Calculated properties

formula	symmetry	method	result
AgBiOI2	P4/nmm	r2SCAN+rVV10	density 7.46 g/cm³; energy above competing phases 23 meV/atom; cohesive energy 3.04 eV/atom
Ni6GeSbTe	No. 156	a learned potential, which relaxed it where DFT didn't	volume, as a learned potential alone relaxes it 14.82 Å³ per atom; formation energy, as a learned potential alone relaxes it -0.215 eV per atom; energy above rivals, as a learned potential alone relaxes it 88 meV per atom